When EuIrGe3 (I4mm) is calculated with PBEsol, the elastic stiffness c33 is 174 GPa, the elastic stiffness c44 is 41.8 GPa and the elastic stiffness c66 is 45.0 GPa.
When bismuth orthosilicate (Bi₄Si₃O₁₂) (I4̄3d, cubic) is calculated with optB88-vdW, the elastic stiffness c33 is 146 GPa, the elastic stiffness c44 is 49.6 GPa and the elastic stiffness c66 is 49.6 GPa.